Simulation summary

## Ti3TaFe8AlSi3 (#221)
DFT (r2SCAN) results
ΔHf: -0.43 eV per atom

## CuHg2AlTe4 (#121), temperature: 600, bands: hse06, carriers: electrons, doping: 19
AMSET without the carriers' screening of phonons (r²SCAN's bands fitted to HSE06's, with spin-orbit coupling) results
AMSET electron drift mobility at T = 600 K: 332 cm2/V·s
electron drift mobility along the second-best axis at T = 600 K from AMSET: 353 cm2/V·s
ratio of POP to total scattering rate for electrons in the pristine crystal at T = 600 K: 96 %
electron POP scattering rate at 600 K (undoped crystal): 53.4 per ps
electron drift mobility μ computed using AMSET at a carrier density of 10¹⁹ cm⁻³ and 600 K: 226 cm2/V·s
n-type electrical conductivity from AMSET at a carrier density of 10¹⁹ cm⁻³ and T = 600 K: 363 S/cm

## KMgH3 (Pm-3m)
r²SCAN+rVV10 results
calculated Eg: 3.21 eV

## PdScTe (#62)
DFT (r2SCAN) results
mass density: 7.65 g cm⁻³
formation energy with respect to competing phases: 329 meV per atom
E_coh: 4.32 eV per atom
density of states at the Fermi energy: 0.69 per eV per atom

## LuTe3 (#63)
r²SCAN+rVV10 results
mass density: 7.96 g cm⁻³
E_coh: 3.96 eV per atom
density of states at the Fermi energy: 0.20 per eV per atom

## NaZn2AlTe4 (#121), (101) facet
r²SCAN+rVV10 results
specific surface energy: 0.35 J m⁻²

## BaLa4Si3O13 (P-6)
DFT (r2SCAN) results
bulk modulus B0: 122 GPa

## NaInS2 (R-3m), (10-14) surface
DFT (r2SCAN) results
specific surface energy: 0.34 J m⁻²

## Mg3Ti4N7 (#146), double counting: following, bands: r2scan, kelvin: 600, wavelength: 5000
r²SCAN+DMFT at 600 K with no U on the anions results
calculated paramagnetic-state gap in the dynamical mean-field theory calculation of optical properties: 0.0 eV
5000 nm optical reflectivity within DMFT: 89 %
DMFT absorption coefficient at 5000 nm: 26.8 per μm
DMFT optical conductivity integrated up to 0.5 eV, normalized to the band-structure value: 92 %
flat-surface solar absorptivity calculated by DMFT: 70 %
DMFT luminous transmittance of a 10 nm thick metallic film: 62 %

## Li2Sr5Ca10Si4S18 (#166)
r²SCAN+rVV10 results
volume: 23.2 Å³/atom

## SrLaY3Ge3O13 (#173)
hybrid DFT (HSE06) results
calculated smallest direct band-gap energy Eg,dir: 5.44 eV
calculated E_gap with SO coupling: 5.44 eV

## Mg2NbO2F3 (#44)
DFT (r2SCAN) results
r2SCAN phonon thermal conductivity in the a direction at 300 K from Boltzmann transport theory: 23.31 W/(m K)
κ_lat,b (300 K, BTE, r2SCAN): 4.17 W/(m K)
lattice thermal conductivity along the c axis at 300 K (BTE, r2SCAN): 13.96 W/(m K)
phonon mean free path at 50% cumulative lattice thermal conductivity at 300 K (BTE, r2SCAN): 24.6 nm
lattice contribution to the thermal conductivity at 300 K (directional average, single isotope per element, r2SCAN + BTE): 13.95 W/(m K)
fractional four-phonon contribution to the inverse lifetime of heat-carrying phonons at 300 K from Boltzmann transport theory at the r2SCAN level: 5.5 %

## TeS2 (#166)
hybrid DFT (HSE06) results
calculated smallest direct band-gap energy Eg,dir: 0.89 eV

## ordered Ge0.25Si0.75 (#122)
DFT (r2SCAN) results
Debye sound velocity: 5.05 km s⁻¹
maximum sound velocity over all directions: 7.90 km s⁻¹
minimum acoustic velocity v_min over all propagation directions: 4.02 km s⁻¹
acoustic impedance Z (polycrystal): 23.7 MRayl
amorphous limit of the lattice thermal conductivity at 300 K from the Cahill model: 1.03 W/(m K)

## Cu2In3Sn (#160)
G0W0 from r²SCAN results
inelastic lifetime τ of 2 eV electrons in the G0W0 approximation: 16.1 fs
G0W0 electron inelastic scattering length at 2 eV: 20.6 nm
G0W0 electron inelastic scattering length at 5 eV: 3.5 nm
G0W0 hole lifetime at 2 eV: 11.3 fs
inelastic scattering length of holes at 2 eV in the G0W0 approximation: 9.1 nm

## Zr2SiSe (P63/mmc)
DFT (r2SCAN) results
ΔHf: -1.19 eV per atom